Computed values

TASK run on Ga dangling bond (two Sb and one O neighbours) near the interface of Al₂O₃ on Ga-terminated GaSb(001), distance into GaSb from interface 1: 0.0 Å (upper cation-terminated (001) face of GaSb, Al₂O₃ overlayer) (remark: one site in one model; a metastable level in HSE06; the same calculation in HSE06 failed its lab check on Si and SiC) finished: thermodynamic charge-state transition energy (+1/0) from the valence band top of GaSb = 0.34 eV, thermodynamic charge-state transition energy (0/-1) from the valence band top of GaSb = 0.36 eV